First-principles data

Compound; Symmetry; Method; Result
Ru5Ti3B2(100); No. 127; r2SCAN meta-GGA; surface energy γ 2.59 J/m2
PbMn3P3O12; No. 74; r2SCAN+U; "maximum local magnetic moment 4.23 μB; magnetization 0.00 T; min(E_non-FM) − EFM -2 meV per magnetic atom"
TlFe(CO3)(SeO3); P1; r2SCAN+U+rVV10; compression modulus 54 GPa
In3Pr7O2; No. 65; r2SCAN meta-GGA; mean atomic volume 26.2 Å^3/atom
Zn8Al7GeSiP7S8; Cm; r2SCANh; computed electronic band gap 1.70 eV
AlGa3In8As12; No. 82; HSEsol; mean atomic volume 25.7 Å^3/atom
MoTlS2; No. 194; r2SCAN+rVV10; "modulus of rigidity 20 GPa; E 54 GPa"
Sn3Ba2O8; No. 12; r2SCAN meta-GGA; r2SCAN-calculated ε_inf 3.53
LaWB4; P2/m; r2SCAN+rVV10; "theoretical density 8.79 g/cc; energy of cohesion 6.81 eV atom⁻¹"
Ga9Rh3Sc2(31-1); No. 15; r2SCAN meta-GGA; surface energy γ 1.39 J/m2
Ga3Ta2Zr3C; No. 123; r2SCAN meta-GGA; "theoretical density 9.19 g/cc; energy relative to competing phases 284 meV atom⁻¹; energy of cohesion 5.89 eV atom⁻¹; total DOS at the Fermi energy 0.72 per eV per atom"
AlLi4CsAs2S; No. 64; r2SCAN+rVV10; net spin moment 0.00 μ_B/atom
Ir2CuGe; Fm-3m; DFT (PBEsol); net spin moment 0.00 μ_B/atom
TaBa3F11; No. 36; HSE06 hybrid DFT; computed electronic band gap 6.89 eV
Al4SnSb2Te; I-4; r2SCAN+rVV10; computed electronic band gap 1.14 eV
Cu7Si2; No. 63; r2SCAN meta-GGA; mean atomic volume 11.6 Å^3/atom